formula; space group; case; method; workfunction [eV]
TiCu; P-6m2, no. 187; (11-20) slab, slab thickness = 5.4 Å; PBE; 3.26